Calculated properties

bare Rh(111) surface, band of the antisymmetric Rh-O stretch of O bonded to C and three Rh (mixed with the skeletal bend at Rh bonded to O and 9 Rh; the higher in wavenumber of 2 such; one mode per cell) at the reacting site before the step OMe* + H* → MeOH (earlier: MeOH dissociates at a bond to H), computational cell 1.0 nm² in area by r2SCAN+rVV10 (remark: such values missed their lab check in r2SCAN+rVV10) → harmonic wavenumber 357 cm-1, harmonic wavenumber with D in place of H 342 cm-1
alpha-quartz SiO2(0001) carrying 9.7 geminal silanols per square nanometre, band of the O-H stretch of hydrogen-bonded OH bonded to Si (the higher in wavenumber of 2 such; one mode per cell) at the reacting site after the step O-H* + SiMe3(NMe2) → O-SiMe3* + HNMe2, computational cell 1.4 nm² in area by PBEsol (remark: such values missed their lab check in r2SCAN+rVV10; the product may have lower forms) → harmonic wavenumber 3233 cm-1
(0001) surface of β-Si3N4 bearing 6.0 NH2 and 6.0 NH per square nanometer, band of the scissor of CH2 bonded to two C (2 modes per cell) at the reacting site after the step Ru(chd)(CO)3 → Ru(chd)(CO)2* + CO (chd = 1,3-cyclohexadiene), computational cell 1.5 nm² in area by PBEsol (remark: such values missed their lab check in r2SCAN+rVV10; the product may have lower forms) → harmonic wavenumber (intensity-weighted mean) 1444 cm-1
amorphous InGaZnO4 slab bearing 6.9 OH per square nanometer of surface, loss peak (mostly the umbrella of CH3 bonded to C) in the infrared difference spectrum (after less before, reacting groups only, field normal to the surface, 20 cm-1 line width) of the step O-SiH2(NHtBu)* + H2O → O-SiH2(OH)* + tBuNH2 (earlier: SiH2(NHtBu)2 binds at O-H and loses NHtBu as tBuNH2), computational cell 1.2 nm² in area by r2SCAN+rVV10 (remark: such values missed their lab check in r2SCAN+rVV10; one small patch, and a learned potential made the glass; the product may have lower forms) → harmonic wavenumber 1382 cm-1
(10-10) face of AlN whose topmost Al atoms each carry one OH and whose topmost N atoms each carry one H, band of the torsion of CH3 bonded to N (mixed with the skeletal bend at Hf bonded to three N and two O; 3 modes per cell) at the reacting site after the step O-H* + Hf(NMe2)4 → O-Hf(NMe2)3* + HNMe2, computational cell 0.9 nm² in area by PBEsol (remark: the product may have lower forms; less sure, as it couples to atoms that were held) → harmonic wavenumber (intensity-weighted mean) 305 cm-1
bare W(110) surface, band of the Mo-O stretch of O bonded to Mo and W (mixed with the W-O stretch of O bonded to Mo and W; one mode per cell) at the reacting site after the step MoO2Cl2 → MoO2Cl* + Cl*, computational cell 1.1 nm² in area by r2SCAN+rVV10 (remark: such values missed their lab check in r2SCAN+rVV10; the product may have lower forms) → harmonic wavenumber 650 cm-1
bare Mo(110) surface, band of the in-plane vibration of H bonded to three Mo (the higher in wavenumber of 2 such; one mode per cell) at the reacting site before the step Et* + H* → C2H6 (earlier: C2H6 dissociates at a bond to H), computational cell 1.1 nm² in area by PBEsol (remark: such values missed their lab check in r2SCAN+rVV10) → harmonic wavenumber 886 cm-1
bare Ru(0001) surface, band of the antisymmetric deformation of CH3 bonded to Ru and Si (mixed with the antisymmetric deformation of CH3 bonded to Si; the higher in wavenumber of 2 such; 2 modes per cell) at the reacting site after the step SiHMe3 → SiMe3* + H*, computational cell 1.0 nm² in area by r2SCAN+rVV10 (remark: such values missed their lab check in r2SCAN+rVV10; the product may have lower forms) → harmonic wavenumber (intensity-weighted mean) 1432 cm-1, harmonic wavenumber with D in place of H 1037 cm-1